Formula & Space group & System & Theory & Remark & Result \\
\hline
orthorhombic Ge3 Mo2 Nb2 Si5 & Amm2, no. 38 & point defect v_Ge (q = 0) (site 3 of 3), 36 atoms/cell & r2SCAN meta-GGA & - & average nearest-neighbor outward relaxation at the defect site 0.005 Å; maximum displacement of a host atom from its unrelaxed position 0.080 Å \\
trigonal B1 Ga1 P2 & P3m1, no. 156 & (11-20) facet, 3.5-Å-thick slab & DFT (PBEsol) & - & surface formation energy 0.55 J/m^2 \\
orthorhombic Ge4 S1 Se3 & Pmc2_1, no. 26 & - & rev-vdW-DF2 & - & cell length a 7.674 Å; b-axis length 4.368 Å; c 10.90 Å; density 5.085 g cm⁻³; mean nearest-neighbour distance 2.526 Å; avg. interlayer spacing 5.451 Å \\
NaTl-type LiZn & Fd-3m & (111) surface, 10.5 Å film & r2SCAN meta-GGA & doubtful: it includes the strain energy of another functional's geometry & surface formation energy 0.68 J/m^2 \\
trigonal tantalum molybdenum nitride (TaMoN2) & P-3m1, no. 164 & (10-10) facet, 7.5-Å-thick slab & DFT (PBE) & - & surface formation energy 2.01 J/m^2 \\
rock-salt InN & Fm-3m, no. 225 & - & DFT (PBEsol) & - & D(E) averaged from about 0.4 eV below to about 0.4 eV above EF 0.170 states/eV per atom; modulus of rigidity (Hill average) 104.5 GPa; VRH Young's modulus 262.5 GPa; elastic modulus C11 286.6 GPa; elastic modulus C12 124.9 GPa; elastic modulus C44 124.1 GPa \\
SnGeS2 & Pmc21 & sheet, 4 layers & PBE0@PBE & doubtful & valence band maximum below the vacuum level 5.48 eV \\
monoclinic As1 Ga2 In2 N8 Sc3 & Pm, no. 6 & - & r2SCAN meta-GGA & doubtful: the cell and its end members may not have kept one structure & ΔH_mix relative to In2Ga3Sc3N8 (Pm) and In2As3Sc3N8 (Pm) 52.61 meV/atom \\